Simulation summary

revPBE predicts that a neutral arsenic interstitial in Ga$_{10}$AlInP$_{10}$As$_2$ in P1 (24 atoms per supercell) (remark: doubtful) has a net spin magnetisation per cell of 0.334 Bohr magnetons and a maximum local spin moment of 0.043 Bohr magnetons.
DFT-PBEsol gives arsenic on the sulfur site (site 4 of 4) in HfSnS$_4$ in P3m1 (6.25% As-doped) (remark: doubtful) a net spin magnetisation per cell of 0.374 Bohr magnetons and a maximum local spin moment of 0.196 Bohr magnetons.